When MoNiP (P-62m, hexagonal) (r2SCAN-relaxed structure) is calculated with HSE06 + Boltzmann transport with a constant relaxation time (remark: the same calculation in r2SCAN missed its lab check on Hall coefficients for a constant mean free path), the ordinary RH (B ∥ a, B → 0, 295 K) is -10.6 ×10⁻¹⁰ m³/C, the weak-field ordinary Hall constant at 295 K for a c-axis field (positive if hole-like) is -10.0 ×10⁻¹⁰ m³/C and the directional mean of the ordinary Hall coefficient for ωcτ ≪ 1 at 295 K (RH < 0 for electrons) is -10.4 ×10⁻¹⁰ m³/C.
When O on N's site next to a vacancy of Ga in wurtzite GaN (P63mc) (charge 0, spin 1, about Cs symmetry, nucleus: Ga with 4 N at 1.92 to 1.95 Å, 1.92 Å from the atom with the most spin, mean of 2 alike, the lower in isotropic coupling's size of 2 such) is calculated with PBEsol on HSE06 geometries (remark: the ground state is unsure; the isotropic part lacks core polarization), the isotropic hyperfine parameter a(⁶⁹Ga) is -40.4 MHz and the axial hyperfine coupling constant b of ⁶⁹Ga (with A∥ = a + 2b) is 0.14 MHz.
We ran LDA on (La, N) co-substituted perovskite SrTiO3 (1 La on Sr sites and 1 N on O sites per 8 formula units) (most favorable arrangement found, cell and ions relaxed, space group C2, referred to pseudo-cubic axes a ≤ b ≤ c) (remark: not checked against measurements) and found that its lattice constant a is 3.841 Å, its unit-cell edge length b is 3.841 Å, its length of lattice vector c is 3.893 Å, its volume per formula unit is 57.43 Å³, its average cation–anion–cation bond angle between linked octahedra is 168.7 degrees and its maximum lattice angle deviation from 90° is 0.1 degrees.
When an isolated pair of neutral Na and Pd atoms (lowest electronic state found, classical scattering by the repulsive part of the potential, by centre-of-mass energy) is calculated with scalar-relativistic LDA (remark: not checked against measurements), the σMT(E = 100 eV) is 3.37 Å², the σMT(E = 300 eV) is 2.00 Å², the σMT(E = 1000 eV) is 0.995 Å² and the σMT(E = 3000 eV) is 0.472 Å².